DFT results

## bare monoclinic ZrO2(001), etch step *OH + *OH → *O + H2O(g) (H2O forming from OH and a neighbouring OH; once the site has reacted with 2 HCl), 1.07 nm² cell
r2SCAN+rVV10 results
remark: not checked against measurements; the initial surface may have a lower form; the surface is metastable, as it has a lower form
activation barrier: 1.26 eV
overall barrier (largest rise from any state to a later one, desorption included): 1.86 eV

## amorphous In-Ga-Zn oxide (In:Ga:Zn = 10:1:1), In atom (bonded to 6 O; 3.05 Å from the defect) at interstitial H (charge -1; as a hydroxyl; nearest metals In at 2.7 Å, In at 2.8 Å, In at 2.8 Å, In at 3.0 Å and In at 3.0 Å)
LAK on r2SCAN geometries results
remark: such values missed their lab check, which had only other elements; a learned potential made the glass; metals trap two of the electrons, and in HSE06 such forms are almost never as stable as charge +1; includes a lasting rearrangement of the glass
quadrupole coupling C_Q of ¹¹⁵In: -298 MHz

## hydroxylated monoclinic HfO$_{2}$(-111) with terminal and bridging OH densities of 2.3 and 2.3 nm⁻² respectively, band of the O-H stretch of hydrogen-bonded OH bonded to two Hf (2 modes per cell) at the reacting site before the step O-H* + MoOCl4 → O-MoOCl3* + HCl, cell area 1.3 nm²
rev-vdW-DF2 results
remark: other bonds also changed, which the equation doesn't show
mean length of the stretching bonds: 1.012 Å

## beta-silicon nitride, complex of hafnium incorporated on the silicon sublattice and oxygen in an interstitial position, total spin moment of 1 μB in the -1 charge state and 0 μB in the -2 charge state, with a metastable structure in the -1 charge state
HSE06 results
remark: one charge is never the lowest (negative U)
mass-weighted displacement ΔQ between the charge states (-1/-2): 1.48 amu^½ Å
largest displacement of an atom between the charge states (-1/-2): 0.12 Å

## B1 magnesium oxide, complex of scandium incorporated on the magnesium sublattice and titanium incorporated on the magnesium sublattice, lowest-energy configuration for each charge state
HSE06 results
remark: the supercell may bias an open shell's anisotropy; not checked against measurements
change in formation energy at a hydrostatic volume change of -1.5% (charge 0): 133 meV
change in formation energy at a hydrostatic volume change of +1.5% (charge 0): -127 meV
change in formation energy at -2% biaxial strain in the (001) plane in the most favourable orientation (charge 0): 242 meV
change in formation energy at +2% biaxial strain in the (001) plane in the most favourable orientation (charge 0): -217 meV
change in formation energy at -1% strain under uniaxial stress along [110] in the most favourable orientation (charge 0): 14 meV
change in formation energy at +1% strain under uniaxial stress along [110] in the most favourable orientation (charge 0): -82 meV

## corundum (alumina), complex of gallium incorporated on the aluminum sublattice and the oxygen self-interstitial, defect charge -1, electron spin 1/2, point symmetry ~C1
r2SCAN on HSE06 geometries results
remark: this charge is never the stable one
net spin on all the Al atoms: -0.02 electrons
net spin on all the Ga atoms: 0.00 electrons
net spin on all the O atoms: 1.01 electrons

## hexagonal gallium nitride, complex of boron incorporated on the gallium sublattice and iron incorporated on the gallium sublattice, charge 0, spin 5/2, about C1 symmetry, nucleus: Ga with 4 N at 1.94 to 1.95 Å, 3.17 Å from the atom with the most spin
HSE06 results
remark: the isotropic part lacks core polarization
principal ⁶⁹Ga hyperfine value (smallest in size): 4.82 MHz
principal ⁶⁹Ga hyperfine value (middle in size): 5.57 MHz
principal ⁶⁹Ga hyperfine value (largest in size): 8.32 MHz

## RuSi (ruthenium monosilicide) (Pm-3m), compressed along the [111] axis, cell otherwise free to relax
r²SCAN results
remark: past the first instability in r2SCAN
stiffness of the softest long-wavelength acoustic wave (at 12% compressive strain): 85.2 GPa
stiffness of the softest long-wavelength acoustic wave (at 20% compressive strain): -26.4 GPa
stiffness of the softest long-wavelength acoustic wave (at 30% compressive strain): -365.9 GPa

## wurtzite aluminum nitride (P6$_{3}$mc), chromium incorporated on the aluminum sublattice, charge +2, spin 1/2, about Cs symmetry, nucleus: Cr with 4 N at 1.79 to 1.81 Å, part of the defect and with the most spin
DD-PBE0 on HSE06 geometries results
net spin on the atom (in its Voronoi cell): 1.077 electrons

## Au (gold) (Fm-3m), unsupported (111) film with a thickness of 0.71 nm, made, 3 atomic layers thick, top surface covered by an ordered oxygen overlayer at 6.8 atoms nm⁻², T = 300 K, current ∥ [10-1]
RPBE on rescaled r2SCAN geometries results
remark: not checked against measurements; partly reconstructed from the ideal cut
ballistic conductance per width (Fermi level shifted by -0.2 eV): 4.37 G₀/nm
ballistic conductance per width (Fermi level shifted by -0.1 eV): 4.62 G₀/nm
ballistic conductance per width (Fermi level shifted by +0.1 eV): 4.38 G₀/nm
ballistic conductance per width (Fermi level shifted by +0.2 eV): 4.35 G₀/nm

## a-InGaZnO$_{4}$ at a surface coverage of 6.9 OH/nm², reaction OH* + HCOOH → O2CH* + H2O (surface group's replacement), 1.16 nm² supercell
r2SCAN+rVV10 results
remark: one patch of a glass that a learned potential made
length of the new Ga-O bond in the product: 1.87 Å

## Si–N bond-breaking reaction of Si(NHSiH$_{3}$)F$_{2}$-NHSiH$_{3}$ (a cluster representing silicon nitride) with HF and HCl in water, with 3 extra water molecules treated explicitly, 1 mol L⁻¹ preassembled etchant, via an associative pathway
r2SCAN-D4/SMD//B3LYP-D4 results
remark: this method missed its lab check
Gibbs energy of the third transition state relative to the separated reactants (Si-O forms, 25 °C): -4.7 kJ/mol
Gibbs energy of the fourth intermediate relative to the separated reactants (adduct, 25 °C): -77.1 kJ/mol
Gibbs energy of the fourth transition state relative to the separated reactants (H transfer, 25 °C): -64.7 kJ/mol
Gibbs energy of the fifth intermediate relative to the separated reactants (adduct, 25 °C): -65.7 kJ/mol
Gibbs energy of the fifth transition state relative to the separated reactants (Si-N breaks, 25 °C): -21.2 kJ/mol
Gibbs energy of the product complex relative to the separated reactants (25 °C): -72.1 kJ/mol

## rutile germanium dioxide, palladium incorporated on the germanium sublattice, lowest-energy configuration for each charge state
DD-r2SCAN results
remark: not checked against measurements
transition level above valence band (0/-1): 3.52 eV
pressure coefficient of the transition level's height above the valence band (0/-1): 27 meV/GPa
pressure coefficient of the transition level's depth below the conduction band (0/-1): 25 meV/GPa

## reaction Al(Cp)* → Al* + (Cp)* on Al/Cu-terminated η2-CuAl(001) (axes b < c < a)
optB88-vdW//rev-vdW-DF2 results
remark: this method puts whole depositions too far uphill
reaction energy (each species adsorbed separately): -0.54 eV

## B4 zinc oxide, nitrogen incorporated on the oxygen sublattice, charge-neutral paramagnetic centers with 1 unpaired electron, N$_{def}$ = 1×10^20 cm^-3
HSE06 (partly with r2SCAN force constants) + T-matrix and Boltzmann transport results
remark: the same calculation in r2SCAN missed its lab check; leaves out scattering by the defect's spin or reorientation; the change in the bonds probably reaches beyond the atoms calculated
mean phonon-defect scattering rate from the force-constant change alone (1.5 THz): 12 ns⁻¹
mean phonon-defect scattering rate from the force-constant change alone (2 THz): 27 ns⁻¹
mean phonon-defect scattering rate from the force-constant change alone (3 THz): 29 ns⁻¹
mean phonon-defect scattering rate from the force-constant change alone (4 THz): 16 ns⁻¹

## alpha-PbO$_{2}$-type polymorph of TiO$_{2}$ with 2 zinc and 4 antimony co-substituted for titanium in every 12 formula units, most stable arrangement identified, P1 cell fully relaxed at 0 GPa
r2SCAN+rVV10 results
remark: not checked against measurements; the α-PbO2-type cell's phonons weren't tested
shortest lattice constant: 4.588 Å
middle lattice constant: 4.984 Å
longest lattice constant: 5.591 Å
volume per formula unit: 31.96 Å³
largest displacement from an ideal site: 0.19 Å